Computed values

Calculations on orthorhombic Cu₂MgCl₄ [Ama2, orthorhombic] with DFT (PBEsol) yield a mean atomic volume of 22 Å³ per atom.
Calculations on orthorhombic Ni₃Li [Pmm2, orthorhombic] with PET-OMat-S (machine-learned potential) yield a mean atomic volume of 11 Å³ per atom.
With BEEF-vdW, we obtain for orthorhombic ZrNb₂WSe₈ [Pmm2, orthorhombic] a mean atomic volume of 24 Å³ per atom.
With DFT (PBEsol), we obtain for rhombohedral RbIBr₂ [R-3m, rhombohedral] a mean atomic volume of 53 Å³ per atom.
Calculations on trigonal BiGaSO₆ [P312, trigonal] with SCAN+rVV10 yield a mean atomic volume of 11 Å³ per atom.
Calculations on orthorhombic YTaN₂O [Fmmm, orthorhombic] with DFT (PBEsol) yield a mean atomic volume of 12 Å³ per atom.
Calculations on hexagonal Ta₄AuC₂As [P-6m2, hexagonal] with DFT (r2SCAN) yield a mean atomic volume of 15 Å³ per atom.
Calculations on C4H12Br4FeAs [F-43m] (at 1 GPa) with r2SCAN+rVV10 yield a mean atomic volume of 14 Å³ per atom.